Relaxed structures from a DFT study of Au on Al's site in InAl3P4 (P-43m)

They can include metastable forms and reference structures, such as a clean host or a free molecule. Learned potentials proposed many of the starting structures, and made any amorphous part.

A periodic cell (Al35AuIn12P48, charge +1, atomic moments summing to 0.6 μB), relaxed in r2SCAN with forces of up to 0.14 eV/Å left:
96
Lattice="5.5794 11.1589 5.5794 5.5794 5.5794 -11.1589 -5.5794 11.1589 -5.5794" pbc="T T T"
Al -0.002 13.984 -13.947
P 4.116 12.611 -12.594
P 1.453 15.317 -12.612
In -0.017 11.192 -11.168
Al 2.787 13.969 -11.157
In -0.006 16.808 -11.189
In 5.565 5.668 -11.113
In 5.573 11.137 -11.132
Al 2.867 19.5 -11.103
P 4.023 9.673 -9.743
P 1.444 12.637 -9.709
P 7.043 12.592 -9.687
P -1.461 15.322 -9.725
P 4.136 15.281 -9.7
P 1.467 18.197 -9.69
P 4.152 20.888 -9.682
P 7.038 23.803 -9.688
Au 5.587 8.433 -8.376
Al -2.8 11.187 -8.372
Al 2.749 11.162 -8.372
Al 5.586 13.94 -8.37
Al 0.001 13.989 -8.386
Al 2.798 16.73 -8.366
Al 0.01 19.536 -8.366
Al 5.579 19.531 -8.368
Al 2.787 22.324 -8.368
P -1.448 12.637 -7.055
P 4.129 12.591 -7.054
P 7.002 20.893 -7.056
P 4.043 7.078 -7.026
P 7.169 9.644 -7.007
P 1.424 9.718 -7.036
P 1.466 15.282 -7.031
P 7.031 15.287 -7.036
P 4.111 18.207 -7.042
P 9.69 18.219 -7.041
P 1.452 20.879 -7.032
P 4.111 23.807 -7.049
Al 2.782 2.816 -5.59
Al -2.795 8.397 -5.563
Al 2.735 8.405 -5.556
In 5.581 11.105 -5.629
In -0.008 11.191 -5.575
Al 2.799 13.937 -5.586
Al -2.736 14.013 -5.606
Al 8.368 13.965 -5.583
In 5.557 16.738 -5.595
In 0.034 16.774 -5.585
Al 2.789 19.548 -5.581
Al 8.293 19.531 -5.622
P 7.036 12.597 -4.154
P 1.431 7.039 -4.113
P -1.446 9.721 -4.119
P 4.13 9.7 -4.13
P 1.471 12.616 -4.121
P -4.024 12.679 -4.118
P -1.404 15.304 -4.131
P 4.115 15.285 -4.131
P 9.699 15.319 -4.122
P 1.467 18.228 -4.106
P 6.996 18.209 -4.137
P 4.111 20.892 -4.128
Al -0.003 2.807 -2.793
Al -2.791 5.591 -2.79
Al 2.791 5.602 -2.793
Al -0.006 8.376 -2.766
Al -2.752 11.184 -2.755
Al 2.798 11.157 -2.788
Al 5.566 13.94 -2.812
Al 0.029 13.959 -2.783
Al -2.741 16.734 -2.799
Al 2.789 16.747 -2.788
Al 8.326 16.763 -2.812
Al 5.551 19.546 -2.795
Al 0.002 19.561 -2.773
P 1.455 4.143 -1.458
P 4.129 7.046 -1.458
P 4.12 12.624 -1.459
P 7.015 15.289 -1.473
P 4.105 18.219 -1.455
P 1.472 9.695 -1.45
P -1.406 12.619 -1.437
P 1.467 15.297 -1.445
P -1.445 18.213 -1.445
P 1.451 20.916 -1.42
Al 2.794 8.357 0.01
In 0.034 11.149 0.017
In 5.577 11.174 0.003
Al 2.794 13.955 0.006
In 0.016 16.761 0.007
In 5.563 16.753 -0.01
P 4.126 9.707 1.456
P 1.469 12.622 1.47
P 7.033 12.641 1.452
P 4.123 15.298 1.454
Al 2.792 11.154 2.792

A periodic cell (Al17AuIn6P24, charge -1, atomic moments summing to 0.6 μB), relaxed in r2SCAN:
48
Lattice="-5.5794 -5.5794 5.5794 -5.5794 5.5794 5.5794 -5.5794 0 -11.1589" pbc="T T T"
P -7.11 1.386 -7.073
In -5.589 0.008 -5.639
Al -8.368 2.76 -5.633
In -11.14 -5.568 -5.53
Al -8.363 -2.82 -5.536
In -11.178 -0.026 -5.532
P -9.621 -4.193 -4.095
P -7.02 -1.436 -4.126
P -9.702 1.468 -4.136
Au -11.158 -2.802 -2.795
Al -8.331 0.049 -2.794
Al -2.789 0.015 -2.802
Al -11.156 2.778 -2.791
P -7.017 -4.144 -1.48
P -9.618 -1.401 -1.5
P -4.122 -1.449 -1.477
P -12.616 1.472 -1.459
P -6.99 1.493 -1.464
P -9.68 4.114 -1.476
Al -8.358 -2.774 -0.052
In -11.129 -0.015 -0.067
In -5.582 -0.007 -0.007
Al -8.364 2.793 -0.006
P -9.683 -4.128 1.41
P -12.56 -1.502 1.393
P -9.703 1.457 1.445
P -7.05 -1.45 1.456
P -4.136 1.432 1.468
P -7.032 4.126 1.46
Al -13.886 -0.06 2.744
Al -11.11 -2.787 2.758
Al -5.627 -2.79 2.813
Al -2.84 -0.061 2.819
Al -8.364 0.019 2.79
Al -11.159 2.792 2.771
Al -5.576 2.786 2.794
P -9.68 -1.454 4.119
P -7.03 1.463 4.137
P -4.144 4.133 4.121
P -7.055 -4.131 4.157
P -4.165 -1.509 4.165
Al -8.371 -2.775 5.628
In -11.15 -0.006 5.572
Al -8.378 2.8 5.577
P -9.748 1.496 7.034
P -7.045 4.11 7.042
P -7.116 -1.394 7.076
Al -8.414 0.048 8.372

A periodic cell (Al17AuIn6P24, net moment 2 μB), relaxed in HSE06:
48
Lattice="-5.5794 -5.5794 5.5794 -5.5794 5.5794 5.5794 -5.5794 0 -11.1589" pbc="T T T"
P -7.046 -1.436 -9.685
P -9.723 -1.476 -7.005
P -7.158 1.462 -7.026
Al -8.313 -2.785 -5.596
In -5.572 0.052 -5.638
Al -8.427 2.795 -5.561
In -11.166 -5.528 -5.524
In -11.184 -0.051 -5.528
P -6.994 -1.435 -4.152
P -9.582 -4.119 -4.129
P -9.73 1.439 -4.11
Au -11.161 -2.83 -2.795
Al -8.323 0.018 -2.819
Al -2.791 -0.002 -2.789
Al -11.16 2.797 -2.79
P -7 -4.128 -1.462
P -9.593 -1.462 -1.479
P -4.12 -1.459 -1.454
P -12.591 1.442 -1.47
P -7.02 1.473 -1.467
P -9.694 4.141 -1.473
In -11.137 -0.05 -0.055
Al -8.323 -2.803 0
In -5.592 -0.006 -0.008
Al -8.372 2.795 -0.014
P -9.686 -4.125 1.435
P -12.596 -1.475 1.427
P -9.702 1.437 1.427
P -7.031 -1.453 1.469
P -4.161 1.452 1.464
P -7.041 4.122 1.454
Al -11.143 -2.795 2.765
Al -5.601 -2.792 2.814
Al -13.891 -0.013 2.783
Al -8.372 0.005 2.79
Al -2.848 -0.012 2.798
Al -11.139 2.789 2.77
Al -5.604 2.79 2.809
P -7.056 -4.123 4.146
P -9.711 -1.456 4.109
P -7.041 1.438 4.153
P -4.167 4.143 4.152
Al -8.418 -2.8 5.582
In -11.145 -0.006 5.586
Al -8.369 2.796 5.595
P -9.723 1.476 7.049
P -7.15 -1.458 7.06
Al -8.419 0.021 8.397

A periodic cell (Al17AuIn6P24, charge -1, net moment 1 μB), relaxed in HSE06:
48
Lattice="-5.5794 -5.5794 5.5794 -5.5794 5.5794 5.5794 -5.5794 0 -11.1589" pbc="T T T"
P -7.024 -1.423 -9.692
Al -8.369 0.036 -8.346
P -9.683 -1.461 -7.03
P -7.117 1.494 -6.978
In -11.124 -5.543 -5.564
Al -8.307 -2.814 -5.623
In -5.608 0.037 -5.608
Al -8.426 2.77 -5.544
P -9.62 -4.086 -4.19
P -7.015 -1.465 -4.131
P -9.733 1.41 -4.096
Au -11.16 -2.797 -2.796
Al -8.374 -0.047 -2.769
Al -2.788 -0.009 -2.793
Al -11.155 2.786 -2.796
Al -5.595 2.782 -2.822
P -12.577 1.414 -1.495
P -7.041 1.455 -1.47
P -9.709 4.156 -1.475
P -7.025 -4.124 -1.447
P -9.618 -1.508 -1.394
P -4.117 -1.462 -1.447
Al -8.323 -2.79 0.048
In -11.13 -0.058 -0.03
In -5.589 -0.001 -0.005
Al -8.385 2.798 -0.024
P -12.629 -1.461 1.446
P -9.71 1.455 1.44
P -4.133 1.456 1.442
P -7.039 4.12 1.439
P -9.698 -4.14 1.454
P -7.002 -1.451 1.496
Al -5.559 -2.796 2.814
Al -13.945 0.037 2.756
Al -8.369 0.016 2.785
Al -11.153 2.786 2.79
Al -5.587 2.786 2.782
P -7.036 -4.137 4.118
P -9.732 -1.453 4.077
P -7.028 1.453 4.132
P -4.141 4.112 4.12
Al -8.413 -2.792 5.525
In -5.603 -0.059 5.599
In -11.144 -0.001 5.574
Al -8.35 2.798 5.597
P -7.12 -1.507 6.965
P -9.694 1.455 7.043
Al -8.36 -0.046 8.342

A periodic cell (Al17AuIn6P24, charge -2), relaxed in HSE06:
48
Lattice="-5.5794 -5.5794 5.5794 -5.5794 5.5794 5.5794 -5.5794 0 -11.1589" pbc="T T T"
P -7.045 -1.429 -9.688
Al -8.387 0.002 -8.301
P -9.725 -1.476 -6.993
P -7.102 1.431 -6.998
Al -8.367 -2.835 -5.554
In -5.646 0.008 -5.588
Al -8.39 2.744 -5.584
P -9.654 -4.151 -4.141
P -7.052 -1.463 -4.086
P -9.73 1.452 -4.093
Au -11.168 -2.793 -2.783
Al -5.605 -2.78 -2.762
Al -2.802 0.022 -2.78
Al -11.168 2.796 -2.779
Al -8.38 0.008 -2.738
P -12.606 1.453 -1.466
P -9.71 4.151 -1.451
P -7.061 -4.119 -1.439
P -9.656 -1.416 -1.418
P -4.136 -1.437 -1.438
P -7.019 1.499 -1.449
Al -8.383 -2.734 0.007
In -16.69 0.009 0.025
In -11.134 -0.012 -0.018
In -5.594 0.023 0.02
Al -8.388 2.813 0.002
P -9.709 -4.131 1.438
P -12.609 -1.475 1.432
P -7.032 -1.437 1.496
P -9.723 1.49 1.477
P -4.116 1.461 1.462
P -7.043 4.145 1.458
Al -13.947 0.002 2.741
Al -11.154 -2.777 2.761
Al -5.604 -2.777 2.839
Al -8.379 0.038 2.8
Al -5.575 2.801 2.781
P -9.723 -1.439 4.105
P -7.037 1.494 4.122
P -4.126 4.115 4.106
P -7.051 -4.132 4.158
Al -8.372 -2.736 5.594
In -11.161 0.022 5.579
In -5.62 -0.01 5.611
Al -8.371 2.812 5.6
P -7.1 -1.414 7.014
P -9.739 1.497 7.051
Al -8.375 0.007 8.337

A periodic cell (Al17AuIn6P24, charge +4), relaxed in HSE06:
48
Lattice="-5.5794 -5.5794 5.5794 -5.5794 5.5794 5.5794 -5.5794 0 -11.1589" pbc="T T T"
P -7.044 -1.451 -9.687
P -7.183 1.513 -7.09
P -9.759 4.174 -6.974
In -5.505 0.075 -5.655
Al -8.294 -2.72 -5.624
In -11.171 -0.058 -5.529
Al -8.446 2.858 -5.536
P -6.986 -1.402 -4.183
P -9.569 -4.052 -4.052
P -9.734 1.441 -4.124
Al -8.285 0.052 -2.872
Au -11.163 -2.777 -2.781
Al -2.788 -0.014 -2.793
Al -11.162 2.796 -2.789
P -6.974 -4.103 -1.477
P -9.542 -1.534 -1.527
P -4.104 -1.469 -1.468
P -12.592 1.442 -1.456
P -7.025 1.479 -1.46
P -9.696 4.126 -1.472
In -11.15 -0.057 -0.054
In -5.592 -0.041 -0.048
Al -8.362 2.79 -0.002
Al -8.267 -2.866 0.057
P -12.591 -1.46 1.428
P -9.674 1.408 1.408
P -9.693 -4.116 1.455
P -7.017 -1.44 1.465
P -4.186 1.478 1.481
P -7.048 4.113 1.468
Al -2.877 -0.05 2.727
Al -11.12 2.79 2.724
Al -11.148 -2.795 2.775
Al -5.591 -2.797 2.799
Al -8.371 -0.024 2.789
Al -13.863 -0.049 2.854
Al -5.631 2.793 2.854
P -7.051 -4.112 4.124
P -9.723 -1.444 4.11
P -4.154 -1.463 4.155
P -7.066 1.405 4.173
Al -8.472 -2.861 5.522
In -5.655 -5.504 5.648
In -11.145 -0.036 5.617
Al -8.376 2.782 5.586
P -9.716 1.473 7.041
P -7.196 -1.531 7.104
Al -8.455 0.044 8.45

A periodic cell (Al17AuIn6P24, charge +3, net moment 1 μB), relaxed in HSE06:
48
Lattice="-5.5794 -5.5794 5.5794 -5.5794 5.5794 5.5794 -5.5794 0 -11.1589" pbc="T T T"
P -7.052 -1.442 -9.673
P -7.197 1.516 -7.065
P -9.733 -1.461 -6.997
P -9.772 4.177 -6.964
In -5.515 0.083 -5.655
Al -8.287 -2.724 -5.618
In -11.23 -5.495 -5.493
In -11.179 -0.063 -5.514
Al -8.46 2.856 -5.524
P -6.98 -1.4 -4.178
P -9.559 -4.054 -4.065
P -9.742 1.438 -4.113
Al -8.291 0.05 -2.864
Au -11.167 -2.802 -2.778
Al -2.792 -0.012 -2.784
Al -11.165 2.803 -2.782
P -6.966 -4.111 -1.467
P -9.554 -1.518 -1.519
P -4.112 -1.468 -1.459
P -12.589 1.44 -1.45
P -7.031 1.471 -1.457
P -9.695 4.134 -1.471
In -11.149 -0.064 -0.054
Al -8.277 -2.862 0.041
In -5.595 -0.03 -0.029
Al -8.366 2.794 -0.002
P -12.597 -1.459 1.438
P -9.68 1.41 1.414
P -9.692 -4.112 1.458
P -7.029 -1.447 1.465
P -4.199 1.469 1.484
P -7.049 4.113 1.474
Al -2.885 -0.031 2.745
Al -11.119 2.793 2.739
Al -11.15 -2.795 2.787
Al -5.599 -2.795 2.805
Al -8.374 -0.023 2.797
Al -13.861 -0.029 2.852
Al -5.635 2.793 2.856
P -7.057 -4.108 4.139
P -9.719 -1.45 4.126
P -7.068 1.407 4.184
Al -8.469 -2.856 5.554
In -11.149 -0.027 5.617
Al -8.38 2.79 5.602
P -7.195 -1.515 7.115
P -9.719 1.469 7.054
Al -8.457 0.047 8.458

A periodic cell (Al17AuIn6P24), relaxed in HSE06:
48
Lattice="-5.5794 -5.5794 5.5794 -5.5794 5.5794 5.5794 -5.5794 0 -11.1589" pbc="T T T"
P -7.026 -1.401 -9.679
Al -8.368 0.089 -8.368
P -9.653 -1.431 -7.046
P -7.137 1.582 -6.945
Al -8.259 -2.775 -5.669
In -11.156 -5.497 -5.551
In -11.176 -0.086 -5.557
In -5.585 0.081 -5.611
Al -8.48 2.808 -5.49
P -9.602 -3.999 -4.213
P -6.994 -1.446 -4.155
P -9.755 1.39 -4.075
Au -11.161 -2.797 -2.792
Al -8.378 -0.077 -2.784
Al -2.791 -0.023 -2.79
Al -11.16 2.8 -2.79
Al -5.63 2.784 -2.813
P -12.566 1.39 -1.506
P -7.074 1.437 -1.473
P -9.713 4.179 -1.48
P -6.999 -4.11 -1.434
P -9.608 -1.579 -1.368
P -4.12 -1.465 -1.44
In -11.141 -0.084 -0.026
In -5.603 -0.007 -0.01
Al -8.393 2.804 -0.027
Al -8.286 -2.823 0.095
P -9.707 1.436 1.424
P -4.162 1.469 1.436
P -7.041 4.114 1.44
P -9.702 -4.127 1.485
P -6.993 -1.451 1.511
P -12.665 -1.429 1.468
Al -5.534 -2.793 2.812
Al -8.371 0.01 2.791
Al -13.95 0.089 2.788
Al -11.137 2.788 2.778
Al -5.606 2.787 2.803
P -7.041 -4.124 4.095
P -9.75 -1.454 4.069
P -7.035 1.435 4.158
P -4.17 4.133 4.155
Al -8.456 -2.823 5.487
In -11.136 -0.006 5.588
Al -8.349 2.804 5.608
P -7.137 -1.577 6.949
P -9.669 1.439 7.053
Al -8.366 -0.076 8.363

A periodic cell (Al17AuIn6P24, charge +2, net moment 2 μB), relaxed in HSE06:
48
Lattice="-5.5794 -5.5794 5.5794 -5.5794 5.5794 5.5794 -5.5794 0 -11.1589" pbc="T T T"
P -7.038 -1.434 -9.684
P -9.697 -1.441 -7.037
P -7.141 1.532 -6.996
Al -8.287 -2.735 -5.65
In -11.166 -0.048 -5.561
In -5.534 0.056 -5.618
Al -8.453 2.846 -5.508
P -9.609 -4.047 -4.162
P -6.997 -1.432 -4.161
P -9.74 1.42 -4.105
Au -11.161 -2.788 -2.785
Al -8.337 -0.006 -2.833
Al -2.789 -0.02 -2.79
Al -11.161 2.801 -2.789
Al -5.595 2.782 -2.795
Al -13.985 -0.008 -2.746
P -6.99 -4.112 -1.454
P -4.113 -1.467 -1.454
P -12.584 1.423 -1.475
P -7.049 1.446 -1.465
P -9.701 4.144 -1.474
P -9.6 -1.53 -1.427
In -11.153 -0.042 -0.018
In -5.589 -0.02 -0.023
Al -8.371 2.792 -0.015
Al -8.288 -2.853 0.069
P -9.687 1.43 1.426
P -9.7 -4.124 1.473
P -12.623 -1.439 1.461
P -7.013 -1.449 1.475
P -4.172 1.469 1.457
P -7.046 4.113 1.453
Al -2.822 0.025 2.748
Al -5.566 -2.797 2.792
Al -13.918 0.027 2.829
Al -8.37 -0.01 2.789
Al -11.128 2.788 2.763
Al -5.618 2.789 2.816
P -7.042 -4.119 4.107
P -9.727 -1.45 4.101
P -7.053 1.425 4.157
P -4.167 4.143 4.16
Al -8.454 -2.852 5.511
In -5.625 -5.527 5.608
In -11.148 -0.019 5.599
Al -8.368 2.791 5.596
P -7.144 -1.534 7.014
P -9.691 1.447 7.044

A periodic cell (Al17AuIn6P24, charge +2), relaxed in HSE06:
48
Lattice="-5.5794 -5.5794 5.5794 -5.5794 5.5794 5.5794 -5.5794 0 -11.1589" pbc="T T T"
P -7.058 -1.436 -9.671
P -7.202 1.517 -7.059
P -9.721 -1.472 -7.006
In -5.516 0.089 -5.679
Al -8.269 -2.732 -5.618
In -11.223 -5.49 -5.486
In -11.168 -0.076 -5.514
Al -8.471 2.848 -5.536
P -6.96 -1.389 -4.187
P -9.546 -4.062 -4.092
P -9.741 1.435 -4.116
Al -8.295 0.043 -2.867
Au -11.163 -2.826 -2.789
Al -2.789 -0.008 -2.788
Al -11.161 2.806 -2.789
Al -5.565 2.778 -2.795
P -6.951 -4.137 -1.464
P -9.56 -1.508 -1.525
P -4.112 -1.471 -1.468
P -12.584 1.438 -1.462
P -7.039 1.466 -1.473
P -9.681 4.141 -1.489
In -11.153 -0.076 -0.07
Al -8.275 -2.859 0.008
In -5.598 -0.019 -0.037
Al -8.373 2.79 -0.011
P -9.686 -4.111 1.437
P -12.597 -1.47 1.429
P -7.028 -1.453 1.444
P -9.689 1.398 1.409
P -4.209 1.444 1.467
P -7.048 4.112 1.465
Al -11.119 2.788 2.743
Al -5.599 -2.797 2.793
Al -13.852 -0.014 2.827
Al -8.371 -0.03 2.789
Al -2.886 -0.014 2.753
Al -5.628 2.789 2.836
P -7.055 -4.104 4.146
P -9.712 -1.457 4.129
P -7.053 1.397 4.173
P -4.201 4.186 4.186
Al -8.466 -2.853 5.575
In -11.137 -0.021 5.613
Al -8.367 2.792 5.59
P -7.183 -1.501 7.107
P -9.703 1.472 7.051
Al -8.449 0.044 8.443

A periodic cell (Al17AuIn6P24, charge +1, net moment 3 μB), relaxed in HSE06:
48
Lattice="-5.5794 -5.5794 5.5794 -5.5794 5.5794 5.5794 -5.5794 0 -11.1589" pbc="T T T"
P -7.097 1.419 -6.997
Al -8.35 -2.759 -5.598
In -5.545 -0.004 -5.58
Al -8.392 2.817 -5.559
P -9.651 -4.154 -4.155
P -7.028 -1.452 -4.129
P -9.716 1.454 -4.126
Au -11.161 -2.795 -2.784
Al -13.977 0.027 -2.756
Al -8.341 0.029 -2.824
Al -2.791 -0.009 -2.791
Al -11.162 2.792 -2.79
P -7.018 -4.124 -1.457
P -4.121 -1.459 -1.455
P -12.609 1.457 -1.452
P -7.029 1.459 -1.456
P -9.7 4.118 -1.46
P -9.642 -1.428 -1.435
Al -8.341 -2.819 0.017
In -11.164 0.005 0.001
In -5.583 -0.01 -0.008
In -0.035 -0.003 -0.002
Al -8.365 2.787 -0.002
P -9.698 -4.125 1.458
P -12.604 -1.453 1.452
P -7.035 -1.453 1.459
P -1.462 -1.46 1.46
P -9.694 1.451 1.452
P -4.144 1.457 1.458
P -7.038 4.122 1.453
Al -11.153 -2.793 2.787
Al -5.589 -2.794 2.791
Al -13.925 -0.013 2.819
Al -8.37 -0.004 2.789
Al -2.817 -0.013 2.761
Al -11.148 2.789 2.786
Al -5.595 2.79 2.793
P -7.044 -4.124 4.122
P -9.705 -1.455 4.118
P -4.139 -1.456 4.128
P -7.047 1.452 4.127
P -4.133 4.126 4.13
Al -8.398 -2.818 5.564
In -11.155 -0.01 5.583
In -5.576 0.005 5.574
Al -8.376 2.786 5.583
P -7.095 -1.427 7.014
P -9.713 1.458 7.036

A periodic cell (Al17AuIn6P24, charge +1, net moment 1 μB), relaxed in HSE06 with forces of up to 0.12 eV/Å left:
48
Lattice="-5.5794 -5.5794 5.5794 -5.5794 5.5794 5.5794 -5.5794 0 -11.1589" pbc="T T T"
P -7.048 -1.42 -9.676
P -9.696 -1.46 -7.013
P -7.19 1.545 -7.029
In -5.54 0.093 -5.662
Al -8.266 -2.764 -5.636
In -11.193 -5.502 -5.521
In -11.17 -0.089 -5.518
Al -8.473 2.838 -5.519
P -9.58 -4.058 -4.17
P -6.973 -1.409 -4.181
P -9.746 1.417 -4.1
Au -11.173 -2.83 -2.781
Al -8.323 0 -2.826
Al -2.79 -0.01 -2.791
Al -11.162 2.808 -2.791
Al -5.583 2.784 -2.81
Al -13.998 -0.008 -2.728
P -6.977 -4.117 -1.462
P -4.111 -1.465 -1.454
P -12.565 1.418 -1.478
P -7.038 1.457 -1.477
P -9.691 4.162 -1.49
P -9.581 -1.502 -1.45
Al -8.286 -2.823 0.029
In -11.124 -0.06 -0.04
In -5.605 -0.022 -0.028
Al -8.369 2.801 -0.021
P -9.688 -4.115 1.445
P -12.611 -1.451 1.436
P -9.681 1.431 1.422
P -7.012 -1.456 1.475
P -4.199 1.447 1.453
P -7.044 4.118 1.457
Al -5.579 -2.796 2.806
Al -13.893 0.031 2.786
Al -8.367 -0.014 2.793
Al -2.858 0.018 2.765
Al -11.117 2.795 2.754
Al -5.625 2.778 2.826
P -7.053 -4.115 4.129
P -9.722 -1.457 4.111
P -7.051 1.406 4.184
P -4.2 4.151 4.173
Al -8.463 -2.85 5.547
In -11.145 -0.011 5.593
Al -8.367 2.793 5.608
P -7.168 -1.546 7.064
P -9.696 1.445 7.059

A periodic cell (Al17AuIn6P24, net moment 2 μB), relaxed in DD-RSH-CAM:
48
Lattice="-5.5794 -5.5794 5.5794 -5.5794 5.5794 5.5794 -5.5794 0 -11.1589" pbc="T T T"
P -7.05 -1.437 -9.683
P -9.721 -1.481 -7.006
P -7.171 1.458 -7.022
Al -8.309 -2.785 -5.598
In -5.571 0.052 -5.639
Al -8.431 2.795 -5.558
In -11.167 -5.527 -5.523
In -11.183 -0.051 -5.529
P -6.994 -1.436 -4.151
P -9.57 -4.122 -4.132
P -9.73 1.44 -4.106
Au -11.162 -2.83 -2.795
Al -8.319 0.021 -2.818
Al -2.791 -0.003 -2.789
Al -11.161 2.798 -2.791
P -7.001 -4.127 -1.463
P -9.58 -1.458 -1.476
P -4.118 -1.462 -1.457
P -12.592 1.443 -1.474
P -7.02 1.477 -1.468
P -9.691 4.139 -1.476
In -11.138 -0.05 -0.055
Al -8.319 -2.803 0.003
In -5.593 -0.007 -0.009
Al -8.372 2.795 -0.013
P -9.683 -4.124 1.437
P -12.598 -1.479 1.428
P -9.7 1.439 1.429
P -7.032 -1.453 1.473
P -4.16 1.454 1.465
P -7.043 4.12 1.457
Al -11.142 -2.796 2.763
Al -5.602 -2.793 2.816
Al -13.888 -0.015 2.783
Al -8.372 0.006 2.79
Al -2.852 -0.014 2.798
Al -11.14 2.789 2.77
Al -5.603 2.789 2.81
P -7.06 -4.122 4.144
P -9.71 -1.457 4.104
P -4.166 4.141 4.15
P -7.043 1.44 4.151
Al -8.422 -2.8 5.579
In -11.145 -0.007 5.587
Al -8.369 2.796 5.595
P -9.723 1.48 7.05
P -7.162 -1.454 7.057
Al -8.423 0.024 8.397

A periodic cell (Al17AuIn6P24, charge -1, net moment 1 μB), relaxed in DD-RSH-CAM:
48
Lattice="-5.5794 -5.5794 5.5794 -5.5794 5.5794 5.5794 -5.5794 0 -11.1589" pbc="T T T"
P -7.027 -1.424 -9.69
Al -8.374 0.034 -8.346
P -9.68 -1.466 -7.031
P -7.129 1.49 -6.974
In -11.124 -5.544 -5.564
Al -8.301 -2.815 -5.625
In -5.608 0.036 -5.608
Al -8.432 2.769 -5.541
P -9.608 -4.09 -4.193
P -7.017 -1.466 -4.129
P -9.733 1.41 -4.091
Au -11.16 -2.797 -2.795
Al -8.37 -0.045 -2.768
Al -2.788 -0.01 -2.792
Al -11.155 2.787 -2.796
Al -5.595 2.781 -2.824
P -12.577 1.414 -1.499
P -7.041 1.46 -1.471
P -9.705 4.154 -1.478
P -7.026 -4.122 -1.447
P -9.606 -1.505 -1.39
P -4.115 -1.464 -1.45
In -11.13 -0.058 -0.03
In -5.589 -0.002 -0.006
Al -8.385 2.799 -0.023
Al -8.318 -2.788 0.052
P -12.63 -1.465 1.446
P -9.709 1.458 1.443
P -4.132 1.458 1.442
P -7.041 4.119 1.441
P -9.695 -4.139 1.455
P -7.001 -1.451 1.502
Al -5.56 -2.796 2.816
Al -13.94 0.035 2.756
Al -8.369 0.017 2.785
Al -11.154 2.786 2.791
Al -5.586 2.785 2.781
P -7.039 -4.136 4.117
P -9.732 -1.454 4.071
P -7.03 1.456 4.13
P -4.14 4.11 4.118
Al -8.418 -2.791 5.521
In -5.602 -0.059 5.598
In -11.143 -0.002 5.574
Al -8.35 2.799 5.597
P -7.131 -1.503 6.962
P -9.694 1.459 7.044
Al -8.365 -0.043 8.341

A periodic cell (Al17AuIn6P24, charge -2), relaxed in DD-RSH-CAM:
48
Lattice="-5.5794 -5.5794 5.5794 -5.5794 5.5794 5.5794 -5.5794 0 -11.1589" pbc="T T T"
P -7.048 -1.428 -9.685
Al -8.393 -0.002 -8.3
P -9.724 -1.482 -6.992
P -7.113 1.426 -6.994
Al -8.361 -2.837 -5.556
In -5.646 0.006 -5.587
Al -8.396 2.742 -5.582
P -9.642 -4.156 -4.145
P -7.053 -1.464 -4.083
P -9.731 1.452 -4.088
Au -11.168 -2.793 -2.783
Al -5.606 -2.78 -2.76
Al -2.802 0.021 -2.78
Al -11.168 2.798 -2.779
Al -8.375 0.012 -2.735
P -12.607 1.452 -1.471
P -9.707 4.15 -1.454
P -7.063 -4.118 -1.44
P -9.643 -1.412 -1.413
P -4.134 -1.44 -1.441
P -7.017 1.505 -1.448
Al -8.378 -2.732 0.011
In -16.69 0.008 0.024
In -11.133 -0.01 -0.017
In -5.594 0.021 0.019
Al -8.388 2.814 0.003
P -9.706 -4.13 1.438
P -12.61 -1.48 1.43
P -7.032 -1.437 1.501
P -9.722 1.494 1.479
P -4.114 1.462 1.463
P -7.045 4.144 1.461
Al -13.941 -0.002 2.74
Al -11.152 -2.778 2.759
Al -5.606 -2.778 2.841
Al -8.379 0.04 2.8
Al -5.575 2.8 2.779
P -9.723 -1.439 4.099
P -7.038 1.497 4.12
P -4.124 4.113 4.103
P -7.054 -4.131 4.159
Al -8.378 -2.734 5.59
In -11.161 0.021 5.579
In -5.622 -0.009 5.609
Al -8.371 2.813 5.6
P -7.112 -1.409 7.01
P -9.741 1.503 7.051
Al -8.381 0.011 8.335

A periodic cell (Al17AuIn6P24, charge +4), relaxed in DD-RSH-CAM:
48
Lattice="-5.5794 -5.5794 5.5794 -5.5794 5.5794 5.5794 -5.5794 0 -11.1589" pbc="T T T"
P -7.046 -1.453 -9.686
P -7.199 1.511 -7.088
P -9.73 -1.465 -7.006
P -9.759 4.173 -6.976
In -5.506 0.078 -5.66
Al -8.291 -2.719 -5.626
In -11.173 -0.062 -5.525
Al -8.449 2.859 -5.534
P -6.987 -1.402 -4.182
P -9.553 -4.053 -4.053
P -9.734 1.442 -4.12
Al -8.282 0.053 -2.872
Au -11.163 -2.78 -2.781
Al -2.788 -0.016 -2.793
Al -11.162 2.797 -2.789
P -6.977 -4.1 -1.48
P -9.527 -1.534 -1.527
P -4.102 -1.472 -1.471
P -12.593 1.444 -1.459
P -7.027 1.485 -1.462
P -9.694 4.122 -1.473
In -11.148 -0.061 -0.058
In -5.593 -0.041 -0.048
Al -8.363 2.79 -0.001
Al -8.265 -2.866 0.06
P -12.593 -1.462 1.429
P -9.672 1.41 1.411
P -9.689 -4.116 1.458
P -7.017 -1.442 1.47
P -4.184 1.482 1.483
P -7.05 4.111 1.47
Al -2.879 -0.053 2.725
Al -11.121 2.791 2.724
Al -11.148 -2.795 2.772
Al -5.592 -2.796 2.802
Al -8.371 -0.024 2.79
Al -13.861 -0.052 2.856
Al -5.631 2.794 2.855
P -7.053 -4.112 4.122
P -9.722 -1.445 4.105
P -7.068 1.406 4.171
Al -8.474 -2.861 5.519
In -11.144 -0.036 5.618
Al -8.375 2.782 5.585
In -5.652 -5.501 5.651
P -9.714 1.479 7.044
P -7.211 -1.53 7.103
Al -8.457 0.045 8.45
